Calculated properties

Ga2O3 with an amorphous structure, O atom (bonded to 3 Ga; 2.85 Å from the defect) at interstitial H (charge -1; as a hydroxyl; nearest metals Ga at 2.4 Å, Ga at 2.6 Å, Ga at 2.8 Å, Ga at 2.8 Å and Ga at 2.9 Å); LAK on r2SCAN geometries (remark: such values missed their lab check; a learned potential made the glass; metals trap two of the electrons); ¹⁷O quadrupolar coupling constant C_Q: 5.25 MHz
amorphous In-Ga mixed oxide with a molar In-to-Ga ratio of 3:1, O atom (bonded to 3 In; to 4 In without the defect; 3.29 Å from the defect) at interstitial H (charge -1; as H on metal; nearest metals Ga at 1.6 Å, In at 2.4 Å, In at 3.1 Å, In at 3.3 Å and Ga at 3.6 Å); HSE06 on r2SCAN geometries (remark: such values missed their lab check; a learned potential made the glass; usually not the lowest form at this charge; includes a lasting rearrangement of the glass); ¹⁷O quadrupolar coupling constant C_Q: 1.99 MHz
amorphous In-Ga-Zn oxide (In:Ga:Zn = 2:1:3), O atom (bonded to 2 Ga and 1 Zn; 2.65 Å from the defect) at interstitial H (charge +1; as a hydroxyl; nearest metals Ga at 2.4 Å, In at 2.5 Å, Zn at 2.6 Å, Zn at 2.7 Å and In at 3.2 Å); HSE06 on r2SCAN geometries (remark: such values missed their lab check; a learned potential made the glass; includes a lasting rearrangement of the glass); ¹⁷O quadrupolar coupling constant C_Q: 4.09 MHz
amorphous In-Zn oxide (In:Zn = 1:5), O atom (bonded to 2 In and 2 Zn; 3.12 Å from the defect) at an O vacancy (charge 0; the missing O was bonded to 1 In and 3 Zn; nearest metals In at 2.1 Å, Zn at 2.2 Å, Zn at 2.5 Å, Zn at 2.7 Å and Zn at 3.1 Å); HSE06 on r2SCAN geometries (remark: such values missed their lab check; a learned potential made the glass; it may ionize in a larger cell); ¹⁷O quadrupolar coupling constant C_Q: 2.91 MHz
a-InGaZnO (In:Ga:Zn = 3:1:1), O atom (bonded to 3 In; 2.96 Å from the defect) at an O vacancy holding two H (charge +2; as one H on metal and a hydroxyl; the missing O was bonded to 1 In and 2 Ga; nearest metals Ga at 1.9 Å, Ga at 2.2 Å, In at 2.8 Å, In at 3.4 Å and In at 3.5 Å); LAK on r2SCAN geometries (remark: such values missed their lab check; a learned potential made the glass); ¹⁷O quadrupolar coupling constant C_Q: 4.83 MHz
amorphous Ga-Zn oxide (Ga:Zn = 2:1), O atom (bonded to 2 Ga and 1 Zn at 1.80 to 1.99 Å), defect-free, quenched sample 5; LAK on r2SCAN geometries (remark: such values missed their lab check; a learned potential made the glass); ¹⁷O quadrupolar coupling constant C_Q: 4.87 MHz
amorphous In-Ga mixed oxide with a molar In-to-Ga ratio of 1:2, O atom (bonded to 1 In and 2 Ga at 1.83 to 2.17 Å), sample 7, generated by quenching, no defect introduced; LAK on r2SCAN geometries (remark: such values missed their lab check; a learned potential made the glass; the sign means little, as η is near 1); ¹⁷O quadrupolar coupling constant C_Q: -4.66 MHz
amorphous In-Zn oxide (In:Zn = 1:1), O atom (bonded to 1 In and 3 Zn at 2.04 to 2.14 Å), defect-free, quenched sample 6; r2SCAN with semicore states (remark: such values missed their lab check; a learned potential made the glass); ¹⁷O quadrupolar coupling constant C_Q: -2.52 MHz
a-InGaZnO (In:Ga:Zn = 2:1:2), O atom (bonded to 1 In and 3 Zn; 3.05 Å from the defect) at interstitial H (charge +1; as a hydroxyl; nearest metals Zn at 2.3 Å, Ga at 2.5 Å, Zn at 2.5 Å, In at 2.7 Å and Ga at 2.9 Å); LAK on r2SCAN geometries (remark: such values missed their lab check; a learned potential made the glass); ¹⁷O quadrupolar coupling constant C_Q: 2.73 MHz
a-InGaZnO (In:Ga:Zn = 2:3:1), O atom (bonded to 3 Ga at 1.84 to 1.95 Å), sample 6, generated by quenching, no defect introduced; LAK on r2SCAN geometries (remark: such values missed their lab check; a learned potential made the glass); ¹⁷O quadrupolar coupling constant C_Q: 5.94 MHz
a-InGaZnO (In:Ga:Zn = 5:1:6), O atom (bonded to 2 In and 1 Ga at 1.81 to 2.13 Å), sample 6, generated by quenching, no defect introduced; r2SCAN with semicore states (remark: such values missed their lab check; a learned potential made the glass); ¹⁷O quadrupolar coupling constant C_Q: 4.64 MHz
amorphous In-Ga oxide (In:Ga = 1:1), O atom (bonded to 2 In and 1 Ga; 3.85 Å from the defect) at two interstitial H from a split H2 (charge 0; as one H on metal and a hydroxyl; the metals nearest to either H are In at 1.8 Å, Ga at 2.3 Å, In at 2.7 Å, In at 2.7 Å and In at 2.8 Å); HSE06 on r2SCAN geometries (remark: such values missed their lab check; a learned potential made the glass; the sign means little, as η is near 1); ¹⁷O quadrupolar coupling constant C_Q: 5.83 MHz
amorphous Ga-Zn mixed oxide with a molar Ga-to-Zn ratio of 1:5, O atom (bonded to 1 Ga and 3 Zn at 1.93 to 2.05 Å), sample 3, generated by quenching, no defect introduced; LAK on r2SCAN geometries (remark: such values missed their lab check; a learned potential made the glass); ¹⁷O quadrupolar coupling constant C_Q: -2.23 MHz
a-InGaZnO (In:Ga:Zn = 1:2:1), O atom (bonded to 1 In and 2 Ga; 2.94 Å from the defect) at an O vacancy holding one H (charge -1; as H on metal; the missing O was bonded to 2 Ga and 1 Zn; nearest metals Ga at 1.4 Å, Ga at 2.1 Å, Zn at 2.6 Å, Ga at 2.9 Å and Ga at 3.1 Å); HSE06 on r2SCAN geometries (remark: such values missed their lab check; a learned potential made the glass; it may ionize in a larger cell; metals trap two of the electrons, and in HSE06 such forms are almost never as stable as charge +1); ¹⁷O quadrupolar coupling constant C_Q: 5.90 MHz
amorphous In-Ga oxide (In:Ga = 1:5), O atom (bonded to 1 In and 2 Ga; 3.05 Å from the defect) at interstitial H (charge -1; as H on metal; nearest metals Ga at 1.5 Å, Ga at 3.0 Å, Ga at 3.0 Å, Ga at 3.2 Å and Ga at 3.3 Å); r2SCAN (remark: such values missed their lab check; a learned potential made the glass; usually not the lowest form at this charge); ¹⁷O quadrupolar coupling constant C_Q: 5.80 MHz; EFG tensor asymmetry: 0.45
a-InGaZnO4 (cooling rate 3 K/ps), O atom (bonded to 1 In, 1 Ga and 1 Zn; 2.85 Å from the defect) at an O vacancy (charge 0; the missing O was bonded to 1 In, 1 Ga and 1 Zn; nearest metals Ga at 1.6 Å, Zn at 1.6 Å, In at 1.9 Å, Ga at 3.5 Å and Ga at 3.6 Å); r2SCAN (remark: such values missed their lab check; a learned potential made the glass); ¹⁷O quadrupolar coupling constant C_Q: 5.27 MHz; EFG tensor asymmetry: 0.18
a-InGaZnO (In:Ga:Zn = 1:4:1), O atom (bonded to 1 In and 2 Ga; 3.05 Å from the defect) at interstitial H (charge -1; as a hydroxyl; nearest metals Zn at 2.4 Å, Ga at 2.5 Å, Zn at 2.6 Å, Ga at 2.6 Å and In at 3.1 Å); r2SCAN (remark: such values missed their lab check; a learned potential made the glass; metals trap two of the electrons, and in HSE06 such forms are almost never as stable as charge +1; includes a lasting rearrangement of the glass); ¹⁷O quadrupolar coupling constant C_Q: 5.30 MHz; EFG tensor asymmetry: 0.12
amorphous In-Zn mixed oxide with a molar In-to-Zn ratio of 1:2, O atom (bonded to 1 In and 3 Zn at 1.94 to 2.10 Å), sample 6, generated by quenching, no defect introduced; r2SCAN with semicore states (remark: such values missed their lab check; a learned potential made the glass); ¹⁷O quadrupolar coupling constant C_Q: -1.61 MHz
a-InGaZnO (In:Ga:Zn = 10:1:1), O atom (bonded to 3 In at 2.06 to 2.11 Å), sample 5, generated by quenching, no defect introduced; LAK on r2SCAN geometries (remark: such values missed their lab check; a learned potential made the glass); ¹⁷O quadrupolar coupling constant C_Q: 3.65 MHz
a-InGaZnO (In:Ga:Zn = 5:1:3), O atom (bonded to 4 In; 3.88 Å from the defect) at interstitial H (charge +1; as a hydroxyl; nearest metals In at 2.6 Å, In at 2.6 Å, In at 2.7 Å, In at 2.7 Å and In at 2.8 Å); r2SCAN (remark: such values missed their lab check; a learned potential made the glass; the sign means little, as η is near 1); ¹⁷O quadrupolar coupling constant C_Q: -0.98 MHz; EFG tensor asymmetry: 0.94
amorphous In-Ga mixed oxide with a molar In-to-Ga ratio of 2:1, O atom (bonded to 1 In and 2 Ga at 1.84 to 2.04 Å), sample 6, generated by quenching, no defect introduced; r2SCAN with semicore states (remark: such values missed their lab check; a learned potential made the glass); ¹⁷O quadrupolar coupling constant C_Q: 5.42 MHz
amorphous In-Zn mixed oxide with a molar In-to-Zn ratio of 5:1, O atom (neighbours In at 2.06 Å (which has 5 O), Zn at 2.10 Å (4 O), Zn at 2.15 Å (5 O), In at 2.29 Å (5 O); 2.8 Å from the defect) at an O vacancy (charge +2; the missing O was bonded to 2 In and 1 Zn; nearest metals Zn at 2.3 Å, In at 2.5 Å, In at 2.9 Å, Zn at 3.2 Å and In at 3.2 Å); r2SCAN (remark: such values missed their lab check; a learned potential made the glass); ¹⁷O quadrupolar coupling constant C_Q: 3.37 MHz; EFG tensor asymmetry: 0.37
amorphous Ga-Zn oxide (Ga:Zn = 5:1), O atom (bonded to 2 Ga and 1 Zn; 3.04 Å from the defect) at an O vacancy holding two H (charge +2; as one H on metal and a hydroxyl; the missing O was bonded to 3 Ga; nearest metals Ga at 1.8 Å, Ga at 2.0 Å, Ga at 2.2 Å, Ga at 3.1 Å and Zn at 3.6 Å); HSE06 on r2SCAN geometries (remark: such values missed their lab check; a learned potential made the glass); ¹⁷O quadrupolar coupling constant C_Q: 6.24 MHz
In2O3 with an amorphous structure, O atom (bonded to 3 In; 3.56 Å from the defect) at interstitial H (charge -1; as H on metal; nearest metals In at 1.9 Å, In at 2.7 Å, In at 2.9 Å, In at 3.1 Å and In at 3.2 Å); HSE06 on r2SCAN geometries (remark: such values missed their lab check; a learned potential made the glass; usually not the lowest form at this charge; the sign means little, as η is near 1); ¹⁷O quadrupolar coupling constant C_Q: -3.77 MHz
amorphous In-Zn mixed oxide with a molar In-to-Zn ratio of 1:3, O atom (bonded to 1 In and 3 Zn; to 1 In and 4 Zn without the defect; 3.80 Å from the defect) at an O vacancy with one H 4.1 Å away (charge -1; as H on metal; the missing O was bonded to 1 In and 3 Zn; the metals nearest to the vacant site are In at 1.4 Å, Zn at 1.8 Å, Zn at 2.1 Å, Zn at 2.7 Å and Zn at 3.3 Å); LAK on r2SCAN geometries (remark: such values missed their lab check; a learned potential made the glass; it may ionize in a larger cell; metals trap two of the electrons, and in HSE06 such forms are almost never as stable as charge +1); ¹⁷O quadrupolar coupling constant C_Q: 2.27 MHz
amorphous In-Zn mixed oxide with a molar In-to-Zn ratio of 2:1, O atom (bonded to 2 In and 2 Zn at 2.01 to 2.42 Å), sample 8, generated by quenching, no defect introduced; r2SCAN with semicore states (remark: such values missed their lab check; a learned potential made the glass); ¹⁷O quadrupolar coupling constant C_Q: -2.48 MHz
amorphous Ga-Zn oxide (Ga:Zn = 1:1), O atom (bonded to 2 Ga and 1 Zn; 3.49 Å from the defect) at interstitial H (charge -1; as a hydroxyl; nearest metals Zn at 2.2 Å, Zn at 2.3 Å, Ga at 2.4 Å, Ga at 2.5 Å and Zn at 2.6 Å); HSE06 on r2SCAN geometries (remark: such values missed their lab check; a learned potential made the glass; metals trap two of the electrons; includes a lasting rearrangement of the glass; the sign means little, as η is near 1); ¹⁷O quadrupolar coupling constant C_Q: 5.05 MHz
amorphous In-Ga-Zn oxide (In:Ga:Zn = 3:2:1), O atom (bonded to 3 In and 1 Ga; 3.22 Å from the defect) at interstitial H (charge +1; as a hydroxyl; nearest metals In at 2.6 Å, In at 2.7 Å, In at 2.7 Å, Ga at 2.8 Å and In at 3.0 Å); HSE06 on r2SCAN geometries (remark: such values missed their lab check; a learned potential made the glass); ¹⁷O quadrupolar coupling constant C_Q: -2.53 MHz
amorphous Ga-Zn mixed oxide with a molar Ga-to-Zn ratio of 1:2, O atom (bonded to 1 Ga and 2 Zn; 3.78 Å from the defect) at an O vacancy holding one H (charge +1; as H on metal; the missing O was bonded to 1 Ga and 3 Zn; nearest metals Ga at 1.8 Å, Zn at 2.0 Å, Zn at 2.3 Å, Zn at 3.1 Å and Ga at 3.4 Å); HSE06 on r2SCAN geometries (remark: such values missed their lab check; a learned potential made the glass; includes a lasting rearrangement of the glass); ¹⁷O quadrupolar coupling constant C_Q: 4.61 MHz
amorphous In-Ga-Zn oxide (In:Ga:Zn = 4:1:1), O atom (bonded to 4 In; to 3 In without the defect; 3.93 Å from the defect) at an O vacancy (charge +2; the missing O was bonded to 3 In; nearest metals In at 2.3 Å, In at 2.4 Å, In at 2.8 Å, In at 3.6 Å and In at 3.6 Å); LAK on r2SCAN geometries (remark: such values missed their lab check; a learned potential made the glass; includes a lasting rearrangement of the glass); ¹⁷O quadrupolar coupling constant C_Q: -1.18 MHz
a-InGaZnO (In:Ga:Zn = 1:3:6), O atom (bonded to 1 In and 2 Ga; 3.55 Å from the defect) at an O vacancy holding one H (charge +1; as H on metal; the missing O was bonded to 1 Ga and 3 Zn; nearest metals Zn at 1.8 Å, Zn at 1.8 Å, Zn at 2.7 Å, Zn at 2.9 Å and Ga at 2.9 Å); HSE06 on r2SCAN geometries (remark: such values missed their lab check; a learned potential made the glass; includes a lasting rearrangement of the glass); ¹⁷O quadrupolar coupling constant C_Q: 5.59 MHz